Zn₇S₄Se₃ (space group R3, no. 146), Se-site Cl (Cl_Se), 1 in 6 by LDA -> substitutional energy 1.19 eV
wurtzite CdS (space group P63mc), Ir substituting for Cd, 1 in 18 by r2SCAN -> substitutional energy 3.47 eV
Co₂AuTe₄ (space group I4₁/amd, no. 141), Te-site Se (Se_Te), 1 in 16 by PBEsol -> substitutional energy -0.03 eV
BaScAuTe₃ (space group Cmcm, no. 63), Te-site Se (Se_Te) (3-fold site), 1 in 18 by r2SCAN -> substitutional energy -0.46 eV
Sc4Au3Sn (space group R-3m), Zn substituting for Sn, 1 in 4 by r2SCAN -> substitutional energy 0.27 eV
Ba₄Sb₃ (space group I4̄3d, no. 220), Ba-site Sr (Sr_Ba), 1 in 16 by MS-B86bl -> substitutional energy 0.16 eV
V2GaC (space group P63/mmc), Br substituting for C, 1 in 8 by r2SCAN -> substitutional energy 5.70 eV
Ru₆Al₅P (space group C2/m, no. 12), Al-site Ga (Ga_Al) (site 2 of 3), 1 in 10 by MS-PBEl (remark: doubtful: it includes the strain energy of another functional's geometry) -> substitutional energy 0.83 eV
NbS (space group P3m1), Bi substituting for Nb, 1 in 18 by rev-vdW-DF2 (remark: doubtful: it includes the strain energy of another functional's geometry) -> substitutional energy 4.46 eV
TiGa₂F₈ (space group C2/m, no. 12), Ga-site Pb (Pb_Ga), 1 in 6 by r2SCAN+rVV10 -> substitutional energy 1.53 eV
HfZrNi₂Ge₄ (space group P4mm, no. 99), Zr-site W (W_Zr), 1 in 4 by MS0 (remark: doubtful: it includes the strain energy of another functional's geometry) -> substitutional energy 2.72 eV
wurtzite GaN, Ga-site Ti (Ti_Ga), 1 in 24 by PBEsol -> substitutional energy -0.39 eV